Computed values

r2SCAN+SOC run on Sc4InBiN2 (P-6m2, hexagonal), (11-20) facet, 8.2 Å thick finished: work function = 3.40 eV
rVV10 run on HfZrTaS6 (P312), sheet, 2 layers finished: work function = 5.40 eV
vdW-DF-cx run on Ag3Zn4Al4 (P-1), (100) surface, 14.1 Å film finished: work function = 4.14 eV
r²SCAN run on NpAs2 (P4/nmm, tetragonal), (100) facet, 5.9 Å thick finished: work function = 4.08 eV
PBEsol run on Sc3ZnAl3Si2 (P-62m, hexagonal), (10-10) facet, 11.6 Å thick finished: work function = 3.43 eV
r²SCAN run on Mn3Ge (Pm-3m, cubic), (311) facet, 4.3 Å thick (remark: doubtful: this method may have relaxed the cell to another structure than the given one) finished: work function = 4.01 eV
r2SCAN+rVV10 run on La2Ni3Ge (P-6m2, hexagonal), (11-20) facet, 8.2 Å thick finished: work function = 3.61 eV
r²SCAN run on LaYRhCu (F-43m, cubic), (110) facet, 7.4 Å thick finished: work function = 3.03 eV
LDA run on Sc3Pt2Al (Immm, orthorhombic), (100) facet, 7.1 Å thick finished: work function = 3.66 eV
BEEF-vdW run on FeCo4Ni7 (P-1, triclinic), (001) facet, 18.0 Å thick finished: work function = 5.18 eV
mBEEF run on BaMgAuZn (R3m, rhombohedral), (11-20) facet, 7.0 Å thick finished: work function = 3.10 eV
r2SCAN+SOC run on BaPtPdAl2 (Cmme, orthorhombic), (110) facet, 6.7 Å thick finished: work function = 3.34 eV
vdW-DF-cx run on Sr2RhGa (R3m, rhombohedral), (11-20) facet, 8.6 Å thick finished: work function = 2.08 eV
rMS-RPBEl run on Sc4Ru3Ga (R-3m, rhombohedral), (10-10) facet, 6.5 Å thick finished: work function = 3.34 eV
N12 run on Ti2W (P21/m, monoclinic), (010) facet, 4.5 Å thick finished: work function = 4.06 eV
HISS run on WNiSi (Pnma, orthorhombic), (001) facet, 3.5 Å thick finished: work function = 4.30 eV
BEEF-vdW run on AgCu3Ni2Sn2 (R-3m, rhombohedral), (11-20) facet, 10.7 Å thick finished: work function = 4.70 eV
r²SCAN run on FeNi2 (P-62m, hexagonal), (10-10) facet, 11.7 Å thick finished: work function = 4.77 eV
r²SCAN run on Pt2Ni (I4/mmm, tetragonal), (001) facet, 11.0 Å thick finished: work function = 5.51 eV
PBEsol run on PtPd (P-6m2, hexagonal), (11-20) facet, 9.5 Å thick finished: work function = 5.17 eV
optB88-vdW run on Pd3S2 (R32), (10-11) surface, 13.1 Å film finished: work function = 4.96 eV
HSE06 run on Ca6Mg2N (Fm-3m), (111) surface, 11.8 Å film finished: work function = 3.38 eV
r²SCAN run on Ca3Ir4Sn4 (I-43m, cubic), (001) facet, 8.0 Å thick finished: work function = 4.35 eV
PBEsol run on MoPt3 (Pmmm, orthorhombic), (110) facet, 6.8 Å thick finished: work function = 5.43 eV
HSE06 run on MgZrAl (P-62m), (10-10) surface, 6.8 Å film finished: work function = 3.93 eV
r²SCAN run on Sc5Bi (Cmmm), (100) surface, 6.7 Å film finished: work function = 3.20 eV
HSE06 run on YSiO (R-3m, rhombohedral), (11-20) facet, 9.4 Å thick finished: work function = 3.50 eV
r2SCAN+SOC run on Sc2SiSe (Cmcm, orthorhombic), (110) facet, 7.6 Å thick finished: work function = 2.68 eV
PBEsol run on NbWMo2 (Immm, orthorhombic), (100) facet, 6.3 Å thick finished: work function = 4.12 eV
HSE06 run on Fe4Al3, slab cut parallel to the (001) plane, parent-cubic {100} orientation, thickness of about 10 Å, with replacement of the outermost aluminum by indium (remark: doubtful) finished: work function = 3.89 eV
r²SCAN run on NbMoN2 (P63/mmc, hexagonal), (11-20) facet, 7.2 Å thick finished: work function = 3.81 eV
PBEsol run on UAsTe (P4/nmm, tetragonal), (100) facet, 4.1 Å thick finished: work function = 4.98 eV